Compound, Case, Method, Remark, BE(Hf 4f7/2) relative to E_vac of the surface prior to adsorption (single-line experimental calibration) [eV]
"HfO2(001) (monoclinic, clean surface)", "surface Hf atom (bonded to 5 O and H, and to 2 C of the adsorbate; 0.8 Å below the adsorbate-free surface's top heavy atom) beside intact adsorbed ZnEt2, coverage 0.95 per nm²", HSE06 ΔSCF on r2SCAN+rVV10 geometries, "its lab check passed, but had no case like this; the surface is metastable, as it has a lower form; its calibration, in a metal, may not carry over; less sure for a transition metal in a compound", 22.22